Computed values

ωB97M-V//ωB97X-D3(BJ) predicts that gaseous WO2(NEt2)2 (name: bis(diethylamido)dioxotungsten) has a W 5d share of the extra electron's orbital in the relaxed anion of 62 %, a O 2p share of the extra electron's orbital in the relaxed anion of 11 %, a N 2p share of the extra electron's orbital in the relaxed anion of 11 %, a W 6s share of the extra electron's orbital in the relaxed anion of 6 % and a root-mean-square radius of the extra electron's orbital in the relaxed anion of 1.7 Å.